First-principles data

According to r²SCANh, MnAl2O4 spinel (Fd-3m) has a band gap by r2SCANh of 4.26 eV and an excess of the least direct gap over the band gap by r2SCANh of 0.00 eV.
According to r²SCANh, CrRuCl6 (R3) has a band gap by r2SCANh of 1.69 eV and an excess of the least direct gap over the band gap by r2SCANh of 0.00 eV.
At the r²SCANh level, BaCaSn (Pnma) shows a band gap by r2SCANh of 0.84 eV.
At the r²SCANh level, KCrP2S7 (C2) shows a band gap by r2SCANh of 2.91 eV and an excess of the least direct gap over the band gap by r2SCANh of 0.05 eV.
According to r²SCANh, LiCaVO4 (I212121) has a band gap by r2SCANh of 4.88 eV and an excess of the least direct gap over the band gap by r2SCANh of 0.05 eV.
According to r²SCANh, CsRb$_{2}$Rh (Fm-3m) has a band gap by r2SCANh of 0.77 eV.
According to r²SCANh, CuMoSe2 (Cm) has a band gap by r2SCANh of 1.11 eV and an excess of the least direct gap over the band gap by r2SCANh of 0.00 eV.
According to r²SCANh, KNiO2 (C2/m) has a band gap by r2SCANh of 1.84 eV and an excess of the least direct gap over the band gap by r2SCANh of 0.17 eV.